First-principles data

| crystal | space group | case | method | remark | result |
|---|---|---|---|---|---|
| Mn₂CoAl | F4̄3m | - | DFT-PBEsol | doubtful | average volume per atom 11 A^3/atom |
| HfSn₂S₂Se₄ | P3m1 | - | DFT (LDA) | doubtful: the gap is so narrow that the bands may be inverted | conduction-band effective mass 0.42 m₀ |
| NaCdP | F-43m | on the lattice of NaCdAs | DFT-HSE06 | - | calculated minimum direct band gap 0.546 eV |
| V₂Ni₂PtPd | Pmm2 | (100) in-plane biaxial strain of -1% | r2SCAN+SOC | - | average volume per atom 13 A^3/atom |
| LiCuAl₂SeTe₃ | P1 | - | DFT-PBEsol | - | ⟨ε∞⟩ 7.879; long-wavelength index of refraction (isotropic average) 2.807 |
| V₂Sn | I4/mmm | (100) in-plane biaxial strain of -2% | DFT-r2SCAN | without LO-TO splitting | highest optical phonon frequency at Γ 275 cm⁻¹ |
| MgHgO2 | R-3m | - | DFT (LDA) | - | average volume per atom 13 A^3/atom |
| Ge₂SSe | I4̄2d | - | TASK | - | near-Fermi-level density of states (DOS, window half-width ≈ 0.2 eV) 0.314 states/eV per atom |
| Na₃PTe₄ | I4̄3m | - | DFT-PBEsol | - | arithmetic mean of the Voigt and Reuss shear moduli 6.35 GPa; modulus of elasticity (Hill average) 17.14 GPa; elastic stiffness c11 28.30 GPa; elastic stiffness c12 14.44 GPa; elastic stiffness c44 5.99 GPa; Poisson's ratio from the Hill-averaged bulk and shear moduli 0.350 |
| Co4Ni2AlIn5 | I4/mmm | - | DFT-r2SCAN | doubtful: the cell and its end members may not have kept one structure | mixing energy relative to Co₂NiAl₃ and Co₂NiIn₃ in the P4/mmm structure 73.05 meV atom⁻¹ |
| Sr₂CdO₂Br₂ | C2/m | - | DFT-r2SCAN | - | ρ_calc 4.896 g/cm³; avg. NN distance rNN 2.455 Å; unit-cell parameter b 4.031 Å; unit-cell parameter c 7.827 Å; ∠(a, c) of the conventional cell 122.5 deg |
| GeSiO₄ | Cmmm | pressurized to 3 GPa | PET-OMat-S (machine-learned potential) | - | lattice thermal conductivity at 300 K, averaged over x, y and z 45.27 W m-1 K-1; isotopically pure lattice thermal conductivity κ_pure at 300 K, averaged over x, y and z 47.24 W m-1 K-1 |